DFT results

Task: estimate the hybrid DFT (HSE06) result for interstitial O in the SiO2/Si(111) interface region (2.9 Å into amorphous SiO2 from interface 1, bonded to 1 O + 1 Si at charge 0 and to 2 Si at charge -2) (remark: one site in one model; this method missed its lab check).
Answer: isotropic O-17 hyperfine coupling of the atom with the most spin (charge state -1) -43.6 MHz